Calculated properties

[MACE-MPA-0 (machine-learned potential)] CaAl2C2 [P-3m1], -3.6% biaxial strain in the (0001) plane: volume = 12.4 Å³ per atom
[GW (G₀W₀@HSE06)] In2GaN3 [P-3m1], +1.5% uniaxial strain along [0001], other dimensions held: calculated smallest direct gap = 1.509 eV
[GGA-PBEsol] Mg4SSe2Te [R3m]: electron effective mass = 0.20 electron masses
[GGA-PBEsol] AlIn3N2PAs [Pm]: volume = 19.0 Å³ per atom
[r²SCAN] Sr2TeF2 [I4/mmm] (remark: doubtful: two programs disagree under PBEsol): lattice thermal conductivity along the c axis at 300 K = 3.014 W/(m K)
[CAM-B3LYP] Ag2Al2Se2TeS [P1], at 6 GPa: calculated band gap = 5.11 eV
[GGA-PBEsol] YSc2Pt6Pd3 [C2/m]: density of states within about 0.4 eV of the Fermi level = 0.685 states/eV per atom, shear modulus (Hill average) = 83.14 GPa, Young's modulus (Hill average) = 218.5 GPa, highest zone-centre vibration of the computed cell = 233.8 cm⁻¹, energy of mixing from YPt2Pd and ScPt2Pd in the P4/mmm structure = 9.880 meV/atom, Poisson's ratio (Hill average) = 0.314
[SG4] MgAg2SiTe4 [I-42m]: lowest optical phonon at the zone centre (negative if imaginary) = 25.26 cm⁻¹
[PET-OMat-S+D3(BJ) (machine-learned potential)] Ag3NbS4 [P-43m]: shear modulus (Hill average) = 12.06 GPa, Young's modulus (Hill average) = 31.68 GPa, elastic constant C11 = 62.49 GPa, elastic constant C12 = 11.06 GPa, elastic constant C44 = 6.87 GPa, Poisson's ratio (Hill average) = 0.313
[r2SCAN+rVV10] Cr6AlSi [P4/mmm] (remark: doubtful): density of states within about 0.2 eV of the Fermi level = 0.453 states/eV per atom, spin polarisation near the Fermi level = -98.67 %, largest spin moment on one atom = 2.363 μB
[PBEsol+SOC] NbMnIrNi [Pmmm]: density of states within about 0.2 eV of the Fermi level = 0.844 states/eV per atom, largest spin moment on one atom = 2.566 μB, largest orbital moment on one atom, in size = 0.037 μB
[DFT-LDA] MgLa3Y2 [P4/mmm]: density of states within about 0.2 eV of the Fermi level = 1.419 states/eV per atom
[MS1] Ca3GeO5 [P-43m]: hole mass (harmonic mean over directions) = 2.231 m_e
[SCAN] ScAuAg [I4mm]: volume = 18.0 Å³ per atom
[PET-OMat-S (machine-learned potential)] Mn3Ga2Al [Cmmm], +3% shear strain between [010] and [001]: energy relative to the unstrained cell = 3.479 meV/atom, shear stress = 2.823 GPa
[HSE] LaY2AlN [P4/mmm]: calculated band gap = 0.00 eV
[AM05] SrAuAs [P-6m2] (remark: without LO-TO splitting): highest zone-center phonon = 180 cm⁻¹
[RPA@r2SCAN] Mg2PI [R3m]: formation energy = -0.95 eV per atom
[PET-OMat-S (machine-learned potential)] AgGaSSe [I212121]: formation energy = -0.48 eV per atom
[HSE] HfTiN2O [I4mm]: calculated smallest direct gap = 2.536 eV
[GLLB-SC] Sr3SSe2 [P-3m1]: calculated smallest direct gap = 5.017 eV
[MACE-MPA-0 (machine-learned potential)] Nb6SnBi [Pm-3]: longitudinal speed of sound in a polycrystal = 5.276 km/s, transverse speed of sound in a polycrystal = 2.959 km/s, elastic Debye temperature = 366.7 K
[PET-OMAD-S (machine-learned potential)] Mg2YSi2 [P4/mmm], +1.6% biaxial strain in the (001) plane, other dimensions held: energy relative to the unstrained cell = 5.185 meV/atom, mean in-plane stress, positive in tension = 2.519 GPa
[r²SCAN] GaAl2BN4 [I-4]: lattice constant a = 4.230 Å, lattice constant c = 8.385 Å, density = 4.217 g/cm³, mean distance to the nearest neighbour = 1.730 Å, shortest distance from N to its first shell of neighbours = 1.627 Å, longest distance from N to its first shell of neighbours = 1.627 Å